Task: estimate the BEEF-vdW result for monoclinic NiCoFeB<sub>3</sub> (Cm).
Answer: D(E) averaged from about 0.4 eV below to about 0.4 eV above E<sub>F</sub> 0.473 states/eV per atom, spin polarization near the Fermi level -5.08 % and highest spin magnetic moment among all atomic sites 1.094 μ_B

Q: What does hybrid DFT (HSE06) give for a neutral V<sub>Ag</sub> center (site 1 of 3) in tetragonal Ag<sub>5</sub>Pt<sub>3</sub> (P4/mmm) (32-atom supercell) (remark: doubtful)?
A: The D(E) averaged from about 0.4 eV below to about 0.4 eV above E<sub>F</sub> is 0.547 states/eV per atom.

Q: What does DFT (r2SCAN) give for a neutral H<sub>i</sub> center in orthorhombic Co<sub>5</sub>Ti<sub>3</sub> (Pbam) (32-atom supercell) (remark: doubtful)?
A: The D(E) averaged from about 0.4 eV below to about 0.4 eV above E<sub>F</sub> is 0.645 states/eV per atom, the spin polarization near the Fermi level is -3.62 % and the highest spin magnetic moment among all atomic sites is 1.531 μ_B.

Q: What does DFT (r2SCAN) give for a Si<sub>Sn</sub> center in tetragonal Sn<sub>2</sub>Pd<sub>9</sub>Pt (P4/mmm) (1/8 substitution)?
A: The D(E) averaged from about 0.4 eV below to about 0.4 eV above E<sub>F</sub> is 0.834 states/eV per atom.

Q: What does HISS give for triclinic IrLa<sub>6</sub>P<sub>2</sub>Se<sub>3</sub> (P-1)?
A: The D(E) averaged from about 0.4 eV below to about 0.4 eV above E<sub>F</sub> is 0.436 states/eV per atom.

Task: estimate the hybrid DFT (HSE06) result for a Pd<sub>Ag</sub> center in tetragonal Cu<sub>2</sub>AgPt (P4/mmm) (1/8 substitution).
Answer: D(E) averaged from about 0.4 eV below to about 0.4 eV above E<sub>F</sub> 0.260 states/eV per atom

Task: estimate the AM05 result for CaRh2Ge2 (I4/mmm).
Answer: D(E) averaged from about 0.4 eV below to about 0.4 eV above E<sub>F</sub> 0.366 states/eV per atom

Task: estimate the hybrid DFT (HSE06) result for an Al<sub>Ge</sub> center (site 4 of 5) in monoclinic Ge<sub>5</sub>Si<sub>2</sub>C (Pm) (5% Al-doped).
Answer: D(E) averaged from about 0.4 eV below to about 0.4 eV above E<sub>F</sub> 0.106 states/eV per atom

Q: What does DFT-PBEsol give for a neutral Zr-on-As antisite in Zr4C2SbAs (P-6m2) (32-atom cell)?
A: The D(E) averaged from about 0.4 eV below to about 0.4 eV above E<sub>F</sub> is 0.457 states/eV per atom.

Q: What does MS-B86bl give for a neutral Mo-on-Zr antisite (site 2 of 2) in Hf2Zr2MoC5 (R3m) (30-atom cell)?
A: The D(E) averaged from about 0.4 eV below to about 0.4 eV above E<sub>F</sub> is 0.272 states/eV per atom.

Task: estimate the mBEEF result for a neutral S vacancy (site 1 of 8) in NbW2SnS8 (P3m1) (36-atom cell).
Answer: D(E) averaged from about 0.4 eV below to about 0.4 eV above E<sub>F</sub> 0.267 states/eV per atom

Task: estimate the DFT (r2SCAN) result for monoclinic TiNb<sub>2</sub>Ta<sub>2</sub>C<sub>5</sub> (C2/m).
Answer: D(E) averaged from about 0.4 eV below to about 0.4 eV above E<sub>F</sub> 0.307 states/eV per atom

Task: estimate the vdW-DF3-opt1 result for a neutral Y<sub>i</sub> center in hexagonal AlY<sub>6</sub>Te<sub>2</sub> (P-62m) (27-atom supercell).
Answer: D(E) averaged from about 0.4 eV below to about 0.4 eV above E<sub>F</sub> 1.109 states/eV per atom

Task: estimate the MGGAC result for a Ga<sub>Co</sub> center in C15 Co<sub>2</sub>Ti (25% Ga-doped) (remark: doubtful: the average over energy may be far from the value at the Fermi level itself, and can even change the other way).
Answer: D(E) averaged from about 0.4 eV below to about 0.4 eV above E<sub>F</sub> 1.100 states/eV per atom

Task: estimate the hybrid DFT (HSE06) result for an Au<sub>Ag</sub> center (site 2 of 2) in trigonal Al<sub>5</sub>Ag (P3m1) (1/8 substitution).
Answer: D(E) averaged from about 0.4 eV below to about 0.4 eV above E<sub>F</sub> 0.324 states/eV per atom

Task: estimate the HSE12 result for Ti4Ge2SnPb (P2/m) (remark: doubtful: the cells may differ in a second way, such as a distortion that only some of them made, so their differences needn't come from the stated change).
Answer: D(E) averaged from about 0.4 eV below to about 0.4 eV above E<sub>F</sub> 0.306 states/eV per atom

Task: estimate the rVV10 result for trigonal PdTiTe<sub>4</sub> (P-3m1).
Answer: D(E) averaged from about 0.4 eV below to about 0.4 eV above E<sub>F</sub> 0.701 states/eV per atom

Task: estimate the hybrid DFT (HSE06) result for a Lu<sub>Y</sub> center (site 2 of 2) in rhombohedral Y<sub>4</sub>SrSe<sub>5</sub> (R-3m) (25% Lu-doped).
Answer: D(E) averaged from about 0.4 eV below to about 0.4 eV above E<sub>F</sub> 0.346 states/eV per atom

Q: What does hybrid DFT (HSE06) give for a neutral V<sub>Se</sub> center (site 1 of 2) in orthorhombic ordered ScSe<sub>0.75</sub>S<sub>0.25</sub> (Cmmm) (32-atom supercell)?
A: The D(E) averaged from about 0.4 eV below to about 0.4 eV above E<sub>F</sub> is 0.401 states/eV per atom.

Q: What does DFT (r2SCAN) give for cubic Cu (Fm-3m)?
A: The D(E) averaged from about 0.4 eV below to about 0.4 eV above E<sub>F</sub> is 0.285 states/eV per atom.

Task: estimate the DFT-PBEsol result for a Ga<sub>Ge</sub> center in hexagonal ordered LaCuGe<sub>0.5</sub>Sn<sub>0.5</sub> (P-6m2) (1/4 substitution).
Answer: D(E) averaged from about 0.4 eV below to about 0.4 eV above E<sub>F</sub> 0.575 states/eV per atom

Q: What does DFT-PBEsol give for an Ag<sub>Ir</sub> center in tetragonal Al<sub>4</sub>IrYSi<sub>2</sub> (P4/mmm) (1/4 substitution)?
A: The D(E) averaged from about 0.4 eV below to about 0.4 eV above E<sub>F</sub> is 0.342 states/eV per atom.

Task: estimate the DFT-PBEsol result for an Al<sub>Ru</sub> center (site 1 of 2) in nine-layer rhombohedral RuBaO<sub>3</sub> (1/6 substitution).
Answer: D(E) averaged from about 0.4 eV below to about 0.4 eV above E<sub>F</sub> 0.561 states/eV per atom

Q: What does DFT (r2SCAN) give for a S<sub>P</sub> center (site 1 of 2) in orthorhombic Fe<sub>4</sub>ULiP<sub>4</sub> (Cmmm) (25% S-doped)?
A: The D(E) averaged from about 0.4 eV below to about 0.4 eV above E<sub>F</sub> is 0.696 states/eV per atom.